{"formula": "As1 Au1 Sn1", "sg": "C2, no. 5", "xc": "PBEsol", "volume [Å³ per atom]": 24.2}
{"formula": "HgZn2SSe2", "sg": "Pm", "case": "Al substituting for Zn (site 2 of 4), 1 in 8", "xc": "PBEsol+D3(BJ)", "calculated gap between filled and empty levels [eV]": 0.000}
{"formula": "Al1 Co1 Hf1 Ir1", "sg": "F-43m, no. 216", "case": "neutral Co-on-Hf antisite defect, relative to the pure elements, supercell of 32 atoms", "xc": "MACE-MPA-0 (machine-learned potential)", "defect formation energy [eV]": 2.08}
{"formula": "Pt3 Si2 Sr1", "sg": "P63/mmc, no. 194", "xc": "mBEEF", "remark": "doubtful", "density of states within about 0.4 eV of the Fermi level [states/eV per atom]": 0.396}
{"formula": "Na2Ti6O13", "sg": "C2/m", "case": "neutral Ti-on-Na antisite, 42-atom cell, from the pure elements", "xc": "HSE06", "remark": "doubtful: it includes the strain energy of another functional's geometry", "defect formation energy [eV]": 1.35}
{"formula": "Bi4 In1 Se7", "sg": "P-3m1, no. 164", "case": "neutral missing Se atom (site 2 of 4), cell size N_atoms = 36", "xc": "rVV10", "density of states within about 0.4 eV of the Fermi level [states/eV per atom]": 0.210}
{"formula": "C1 Ir1 V2", "case": "slab cut parallel to the (11-20) plane, slab thickness of about 7 Å, indexed in the ordered cell, Ir atoms nearest the surface replaced with Ru", "xc": "optB88-vdW", "density of states within about 0.2 eV of the Fermi level [states/eV per atom]": 0.855}
{"formula": "As2 Ga3 In1 N2", "sg": "Cmm2, no. 35", "case": "substitutional C impurity at the N site, sublattice concentration 1/8", "xc": "PBEsol", "density of states within about 0.4 eV of the Fermi level [states/eV per atom]": 0.179}